DFT results

trigonal Zn5Mg3S5Te3 in #156, Ga_Zn center (site 5 of 5), site fraction 1/15 by BEEF-vdW (remark: doubtful: the moment doesn't fit the electron count, so bands are partly filled on this k-mesh) => calculated widest DOS gap near the Fermi level E_F 0.495 eV, calculated ε(lowest unoccupied) − ε(highest occupied) 0.000 eV